Calculated properties

ωB97X-D3(BJ) gives gaseous MgEt(OH)⁺ (doublet, cation of: ethyl(hydroxo)magnesium) a net Hirshfeld charge on the Mg atom of 0.90 e, a q_Hirshfeld(Et) of 0.42 e, a Hirshfeld charge on the hydroxyl group of -0.33 e, a Hirshfeld spin on Mg of 0.13, a Hirshfeld spin population on the ethyl ligand of 0.86 and an OH ligand Hirshfeld spin population of 0.01.
LAK on r²SCAN geometries gives hexagonal GaN (P63mc) with Se substituting for 2.78% of the N atoms (1.2×10²¹ cm⁻³) (periodically doped with neutral impurities, r2SCAN cell parameters from before doping, excluding SOC) (remark: not checked against measurements) a shift of the valence band maximum on doping, referenced to the host atomic cores of -0.010 eV, a band-unfolding weight of the VBM state of 97 %, a selenium character of the valence band edge of 3.6 %, a doping-induced conduction band edge shift (aligned at the host cores) of -0.030 eV, a fraction of spectral weight preserved at the conduction band edge of 96 % and a Se character at the bottom of the conduction band of 0.7 %.
RPBE//rev-vdW-DF2 gives SiCl₂I on δ-Ni₂Si(100), Ni-terminated, in the b < a < c axis setting (remark: the same calculation in rev-vdW-DF2 missed its lab check; a bond is so stretched that an adsorbate may be little more than its pieces; some starts fell apart, so it may be short-lived) an E_form using HCl, SiH₄, HI and H₂ gases as references of -3.10 eV.
DFT (r2SCAN) predicts that decohesion at a (111) layer of lanthanum atoms substituting for aluminum in aluminum [Fm3̄m] (La coverage 3.63 atoms nm⁻² or 1 per 4 primitive 1×1 cells, no net cell charge, cleavage through a 2.30 Å interlayer gap) (remark: not checked against measurements; the guests by themselves already part the crystal) has an energy per unit cross-sectional area to cleave into two relaxed surfaces of 1.014 J/m2.
ωB97M-V/C-PCM//B3LYP-D4 predicts that the aqueous cleavage of the Ga-O bond of Ga(OH)2(H2O)-OGa(OH)2(H2O) (a cluster model of Ga2O3) by oxalic acid (3 additional explicit waters, etchant concentration 1 mol/L, via initial coordination of the entering group to the metal) (remark: this method missed its lab check; the change with temperature is unreliable; the metal has fewer neighbors than in many solids, so may react far more easily than its film; the metal may hold too few waters; ωB97M-V's barriers on metals are below measured ones; forms with a further bridge, which can be much lower, were left out) has a log10 k (Eyring, per bond, k in s⁻¹, 80 °C, 1 M etchant) of 3.3.
r²SCAN on r²SCAN+rVV10 geometries predicts that a C atom (in C2H6N; bonded to 3 H and N; one of 2 alike) of reacted SiMe2(NMe2)2 (split into C4H12NSi (on Al and N) and C2H6N (on Al)) on clean AlN(101̄0) (θ = 1.08 nm⁻²) (remark: other products may be lower) has a ground-state QTAIM charge of C of 0.38 e, a q_Bader(C) with the core hole (hole charge included) of -0.77 e, a Bader electron gain ΔN of the adsorbate in response to core ionization (overestimates the transferred charge) of 0.15 and a range (max − min) of C 1s shifts over like atoms in the initial-state approximation of 0.16 eV.
DFT (r2SCAN) predicts that the P21/c monoclinic phase of HfO₂ with Ti dopants occupying 6.25% of cation sites (in-plane lattice fixed to the polar phase's (111) plane at -1% biaxial strain, most stable orientation of this phase, one Hf₃₀Ti₂O₆₄ special quasirandom structure) (remark: not checked against measurements; the monoclinic phase is strongly distorted) has a pseudocubic lattice parameter, shortest axis of 5.032 Å, a second-longest pseudocubic lattice parameter of 5.147 Å and a maximum pseudocubic lattice parameter of 5.372 Å.
r²SCAN with spin–orbit coupling + Boltzmann transport with a constant relaxation time predicts that AlB2-type CaGa₂ (r2SCAN-relaxed structure) (remark: the same calculation in r2SCAN missed its lab check on Hall coefficients for a constant mean free path; the lattice has imaginary phonons at 295 K in one or more functionals; a component's sign depends on the scattering that is assumed) has an ordinary low-field Hall coefficient RH for B ∥ a at 295 K (negative for electrons) of -1.42 ×10⁻¹⁰ m³/C, a 295 K low-field ordinary Hall coefficient (B along c, electrons negative, holes positive) of 13.2 ×10⁻¹⁰ m³/C and an orientation-averaged normal Hall coefficient at 295 K (low field, negative for n-type conduction) of 3.44 ×10⁻¹⁰ m³/C.